molybdenite (MoS2) (space group P6_3/mmc, hexagonal), Se_S-H_i complex, 2H polytype, at the measured lattice, charge -1, atom: Mo with 5 S at 2.40 Å and 1 Se at 2.53 Å, 2.5 Å from the defect by r²SCAN ΔSCF (remark: such values missed their lab check, which had only other elements) => Mo 3d core-electron binding energy shift (ΔCEBE) relative to the pristine lattice -0.27 eV, Mo 3d initial-state CLS vs. defect-free bulk -0.20 eV, final-state relaxation contribution to the Mo 3d BE shift from the perfect-lattice value -0.07 eV
amorphous Al2O3 layer between (110)-oriented molybdenum electrodes with an additional 6.2 oxygen atoms per square nanometre, Mo atom (bonded to 1 O at 2.47 Å, 1 Cl at 2.48 Å and 9 Mo at 2.53 to 3.23 Å; bonded to the added Cl; in the electrode's outer plane) at interstitial Cl (2.2 Å into the amorphous Al2O3 from the electrode's outer plane) in a stack by PBEsol ΔSCF on r²SCAN geometries (remark: atoms' shifts narrowly missed their lab check; one small model of the interface; the stack has a lower, rebuilt form; includes a wider rearrangement of the stack) => Mo 3d BE shift vs. the same atom without the defect -0.38 eV, initial-state term of ΔEB(Mo 3d) relative to the same atom in the defect-free model -0.37 eV, final-state (screening) contribution to the Mo 3d binding energy shift relative to the same atom in the defect-free structure -0.01 eV